Simulation summary

According to HSE06 (relaxed in HSE06), an interstitial O2 molecule in amorphous In-Ga-Zn oxide (In:Ga:Zn = 3:1:2) (remark: a learned potential made the glass; not checked against measurements, and a related check on crystals missed) has a site-to-site spread (1σ) in the 0/-1 transition level for sites next to voids of 0.42 eV.
According to DFT (r2SCAN), an interstitial O2 molecule in amorphous Ga-Zn oxide (Ga:Zn = 5:1) (remark: a learned potential made the glass; not checked against measurements, and a related check on crystals missed) has a site-to-site spread (1σ) in the 0/-2 transition level for sites next to voids of 0.11 eV, a site-to-site spread (1σ) in the 0/-1 transition level for sites next to voids of 0.23 eV and a site-to-site spread (1σ) in the -1/-2 transition level for sites next to voids of 0.16 eV.